DFT results

At the HSE06 hybrid DFT level, Cu2Se4SiZn [Pna21, no. 33] shows a volume per atom of 21.6 A^3/atom.